Calculated properties

Calculations on LaCu3Cr4O12 in Im-3 with Slack's formula on r2SCAN+U's elastic constants yield a lattice thermal conductivity at 300 K by Slack's formula of 14.7 W/(m K). With r2SCAN+rVV10, we obtain for In2 Li1 Ru1 in Fm-3m, no. 225 a formation energy of -0.21 eV per atom.